First-principles data

- MgZn2-type ZrRe₂(101̄0) surface, 4.6 Å thick layer: PBE density of electronic states g(E) within roughly 0.2 eV on either side of the Fermi level 1.714 states/eV per atom
- Co₆Pd(100) surface (C2/m, no. 12), 8.4 Å thick layer: vdW-DF-C09 computed band-gap energy 0.00 eV
- SnSi4CGe4 (Imm2), (100) surface, 5.7 Å film: PBE vacuum work function 4.52 eV
- Sn₂SSe₃ (Pm, no. 6), 2D form, number of layers: 1: PBE+D3 (remark: doubtful) E_vac − E_CBM 5.63 eV
- MgZn3S2Se2 (P3m1), neutral Mg vacancy, 32-atom cell, from the pure elements: PET-OMat-S (machine-learned potential) ΔEf 4.07 eV
- In₂PSb (P4̄m2, no. 115): WC computed electronic gap between occupied and empty levels 0.000 eV
- TaMoSe₃Te (P3m1, no. 156), Sb replacing Te (Sb_Te), substitution level 1/4: PBE (remark: doubtful: it includes the strain energy of another functional's geometry) energy of substitution 0.66 eV
- Al₃GaO₆ (R3, no. 146): WC (remark: doubtful: it includes the strain energy of another functional's geometry) formation energy -2.96 eV atom⁻¹
- YLaSi₂O₇ (C2, no. 5): MACE-MPA-0 (machine-learned potential) V/N 14.1 Å³/atom
- fcc copper(001) surface, 8.9 Å thick layer: PET-MAD-S 1.6 (machine-learned potential) specific surface energy 1.77 J/m2 [observed: Cu (Fm-3m): mean surface energy 1.65 J/m²]
- β-TaNO (P21/c), (001) surface, 10.3 Å film: PBE0@PBE E_vac − E_CBM 4.18 eV
- SiGe5C2 (P-42m): PBE formation energy 0.52 eV atom⁻¹
- SnCuO₂ (P4mm, no. 99), 2D form, 2L: LDA (remark: doubtful) density of electronic states g(E) within roughly 0.2 eV on either side of the Fermi level 0.332 states/eV per atom
- Hf2Zr2CN3 (R3m), (11-20) surface, 4.8 Å film: PET-OMat-S (machine-learned potential) specific surface energy 2.76 J/m2
- MoWS₃Se (P3m1, no. 156), neutral W-on-Mo antisite defect (W_Mo) (next to 6 S), 36 atoms/cell: r2SCAN+D3(BJ) computed width of the largest electronic gap close to EF 0.826 eV, computed electronic gap between occupied and empty levels 0.826 eV
- Ga₄Al₃InO₁₂ (R3, no. 146): LDA conduction-band effective mass 0.27 m₀
- B2 NiMn (Pm-3m), (110) surface, 6.1 Å film: vdW-DF2 vacuum work function 4.43 eV
- TiMo(100) surface (Cmmm, no. 65), 9.5 Å thick layer: optB86b-vdW density of electronic states g(E) within roughly 0.2 eV on either side of the Fermi level 1.355 states/eV per atom
- SnPb₃Te₄ (Pm3̄m, no. 221): r2SCAN+rVV10 V/N 33.6 Å³/atom
- hcp sodium(0001) surface, 12.4 Å thick layer: PBEsol specific surface energy 0.23 J/m2 [observed: Na (Im-3m): mean surface energy 0.28 J/m²]
- In2Ga2P3As (Amm2): GLLB-SC harmonic mean of the directional hole effective masses 0.184 m₀
- GaAlAsSb (R3m, no. 160), Zn replacing Al (Zn_Al), substitution level 1/7: PBEsol cell parameter a 4.141 Å, lattice constant c 20.63 Å, mean dopant-site bond length (CN = 4) 2.518 Å, volumetric strain based on volume per atom -0.675 %
- manganosite (manganese(II) oxide), (001) surface, 13.3 Å thick layer: PBE (remark: not the ground state; doubtful) density of electronic states g(E) within roughly 0.2 eV on either side of the Fermi level 0.367 states/eV per atom
- C1b MnPtSb(110) surface, 6.5 Å thick layer: PBEsol (remark: doubtful) density of electronic states g(E) within roughly 0.2 eV on either side of the Fermi level 0.327 states/eV per atom, spin polarization near the Fermi level 40.98 %
- MnSe (R-3m), Sb substituting for Mn, 1 in 14: vdW-DF (remark: doubtful: it includes the strain energy of another functional's geometry) energy of substitution 2.34 eV
- TaNiAl₂(100) surface (I4̄m2, no. 119), 3.8 Å thick layer: vdW-DF2 vacuum work function 3.79 eV
- HfNiSi (F-43m): PET-OMat-S (machine-learned potential) formation energy -0.81 eV atom⁻¹
- NiAs-type SnCu (P6₃/mmc, no. 194): PBEsol density of electronic states g(E) within roughly 0.4 eV on either side of the Fermi level 0.300 states/eV per atom
- α-quartz germanium dioxide(0001) surface, 5.6 Å thick layer: LDA specific surface energy 1.98 J/m2
- SrPd₃Pt₂ (Cmmm, no. 65): r2SCAN+rVV10 (remark: doubtful: it includes the strain energy of another functional's geometry) ΔH_mix relative to SrPt₅ (P6/mmm) and SrPd₅ (P6/mmm) -38.83 meV/atom
- Mg₂ZrTiS₆ (R3, no. 146), neutral Mg-on-Zr antisite defect (Mg_Zr), 40 atoms/cell: PBEsol computed width of the largest electronic gap close to EF 1.008 eV, computed electronic gap between occupied and empty levels 0.000 eV
- Ta₂O₅ (tantalum pentoxide) (C2/m, no. 12): PBE (remark: doubtful: it includes the strain energy of another functional's geometry) formation energy -2.77 eV atom⁻¹ [observed: Ta2O5 (phase not stated): formation enthalpy -2048 kJ/mol, or -3.032 eV/atom (298 K)]